Computed values

[r2SCAN+rVV10] pristine TiN(100), bis(ethylcyclopentadienyl)ruthenium adsorbed on a full inhibitor layer of butylamine (bound by BuNH2 → C4H10N* + ½ H2; 5.6 per nm²), 1.78 nm² cell (remark: its electronic state is in doubt): minimum H(molecule)–C(inhibitor) distance = 2.62 Å, height of the precursor Ru atom above the topmost heavy atom of the undisturbed layer = 4.4 Å, net charge of the adsorbed molecule by Bader charge analysis = 0.00 e
[r2SCAN+rVV10] Ru(0001) (clean surface), (1-ethyl-1,4-cyclohexadiene)(ethylbenzene)ruthenium adsorbed on a full inhibitor layer of acetylacetone (enol) (bound by Hacac → C5H7O2* + ½ H2; 2.5 per nm²), 1.57 nm² cell: minimum H(molecule)–C(inhibitor) distance = 2.45 Å, height of the precursor Ru atom above the topmost heavy atom of the undisturbed layer = 0.8 Å, net charge of the adsorbed molecule by Bader charge analysis = 0.00 e
[r2SCAN+rVV10] Cu(111) (clean surface), (cyclopentadienyl)tris(dimethylamido)hafnium adsorbed on a full inhibitor layer of pyridine (bound by pyridine → C5H4N* + ½ H2; 4.7 per nm²), 1.48 nm² cell: minimum H(molecule)–C(inhibitor) distance = 2.56 Å, height of the precursor Hf atom above the topmost heavy atom of the undisturbed layer = 4.1 Å, net charge of the adsorbed molecule by Bader charge analysis = 0.00 e
[r2SCAN+rVV10] amorphous SiO2 surface with an OH density of 4.1 nm⁻², methoxo(methyl)bis(methylcyclopentadienyl)hafnium adsorbed on a full inhibitor layer of trimethoxy(propyl)silane (bound by Si(nPr)(OMe)3 + H* → SiC5H13O2* + CH4O; 2.8 per nm²), 1.45 nm² cell (remark: one patch of a glass that a learned potential made; the slab has a lower form): minimum H(molecule)–C(inhibitor) distance = 2.66 Å, height of the precursor Hf atom above the topmost heavy atom of the undisturbed layer = 2.5 Å, net charge of the adsorbed molecule by Bader charge analysis = 0.01 e